{"compound": "Pt4Se7Te", "system": "P substituting for Se (site 4 of 7) in a sheet, 1 in 14", "method": "DFT-PBEsol", "calculated energy of the lowest unoccupied state relative to the highest occupied state [eV]": 0.000}
{"compound": "S₄SeTe₃Tl₈", "space_group": "Cmm2", "system": "neutral Se-on-S antisite defect (Se_S) (site 1 of 3), 32-atom cell", "method": "DFT-PBEsol", "calculated energy of the lowest unoccupied state relative to the highest occupied state [eV]": 0.000}